Calculated properties

With DFT (r2SCAN), we obtain for the Lomer dislocation in cubic InP [F-43m] (Burgers vector 1/2⟨110⟩, line along ⟨110⟩, glide plane (001), core structure: 5/7 ring, dipole array with cores 21 Å apart) (remark: not checked against measurements; the crystal between the cell's cores is strongly sheared) a smallest bond angle (at the In core) of 99 degrees, a largest bond angle (at the In core) of 133 degrees, a lowest change in an atom's Voronoi volume from the bulk (at the In core) of -9.2 % and a highest change in an atom's Voronoi volume from the bulk (at the In core) of 22.1 %.
With DFT (r2SCAN), we obtain for the 30° Shockley partial in BN [F-43m] (Burgers vector 1/6⟨112⟩, line along ⟨110⟩, glide plane (111), core structure: shuffle set, without the glide set's core column, dipole array with cores 12 Å apart) (remark: not checked against measurements) a smallest bond angle (at the N core) of 101 degrees, a largest bond angle (at the N core) of 119 degrees, a lowest change in an atom's Voronoi volume from the bulk (at the N core) of -4.2 % and a highest change in an atom's Voronoi volume from the bulk (at the N core) of 35.4 %.
Calculations on the vacancy-type Frank partial dislocation in cubic CdTe [F-43m] (Burgers vector 1/3⟨111⟩, line along ⟨110⟩, fault plane (111), lowest core structure found, dipole array with cores 22 Å apart) with DFT (r2SCAN) (remark: not checked against measurements) yield a smallest bond angle (at the Te core) of 77 degrees, a largest bond angle (at the Te core) of 152 degrees, a lowest change in an atom's Voronoi volume from the bulk (at the Te core) of -6.1 % and a highest change in an atom's Voronoi volume from the bulk (at the Te core) of 20.3 %.